Calculated properties

Crystal  Symmetry  Theory  Lowest Γ-point phonon frequency excluding acoustic modes (imaginary reported as negative) [cm-1]  EPC constant λ  300 K electron mean free path [nm]
Ba2Rh2Zn intermetallic  Immm, No. 71  PBEsol  60.29  0.277  9.393